First-principles data

[HSE06 ΔSCF on r2SCAN+rVV10 geometries] low-cristobalite SiO2 (101) facet terminated by single silanols at 4.9/nm², C atom (in C9H17HfN2O3; bonded to H and 2 C; C-C 1.34 to 1.48 Å) of the adsorbed product of the step O-Hf(C5H5)(NMe2)2* + O3 → O-Hf(NMe2)2(C5H5O3)* (earlier: HfCp(NMe2)3 binds at O-H and loses NMe2 as HNMe2), θ = 0.61 nm⁻² (remark: not checked against measurements; the product may have lower forms): C 1s ΔBE relative to C bound to H, 2 C and Hf in gaseous CpHf[N(CH3)2]3 = 0.14 eV